{"formula": "amorphous Ge20Si6Te74", "xc": "r²SCAN with HSE06's shift", "remark": "a learned potential made the glass", "n (λ = 1550 nm)": 4.129}
{"formula": "amorphous Sb45S39Ge16", "xc": "r²SCAN with HSE06's shift", "remark": "a learned potential made the glass; this method failed a lab check: Tauc gap, between like materials", "calculated optical band gap (Tauc) [eV]": 0.496}
{"formula": "amorphous Ga28Ge22Sb5Se45", "xc": "r²SCAN with HSE06's shift", "remark": "a learned potential made the glass; this method failed a lab check: Tauc gap, between like materials", "calculated optical band gap (Tauc) [eV]": 0.834}
{"formula": "amorphous Ga10Sb30Se50Te10", "xc": "r²SCAN with HSE06's shift", "remark": "a learned potential made the glass; this method failed a lab check: Tauc gap, between like materials", "calculated optical band gap (Tauc) [eV]": 1.34}
{"formula": "amorphous S47Ge33Ga15As5", "xc": "a learned potential", "mass density [g cm⁻³]": 3.677, "atomic density (N) [atoms/nm³]": 41.59, "average coordination": 3.125}
{"formula": "amorphous Hf75Sc20Si5 oxynitride with 50% N", "xc": "r²SCAN with HSE06's shift", "remark": "a learned potential made the glass", "calculated optical band gap (Tauc) [eV]": 3.37, "n (λ = 633 nm)": 2.435}
{"formula": "amorphous Fe66Ta19Si15", "xc": "r2SCAN meta-GGA", "remark": "a learned potential made the glass", "mass density [g cm⁻³]": 9.660, "mean coordination number ⟨r⟩": 12.5, "mean bond length [angstrom]": 2.649, "per-atom formation energy [eV atom⁻¹]": -0.0322}
{"formula": "amorphous Sb50Ge20Te30", "xc": "r²SCAN with HSE06's shift", "remark": "a learned potential made the glass; this method failed a lab check: Tauc gap, between like materials", "calculated optical band gap (Tauc) [eV]": 0.285}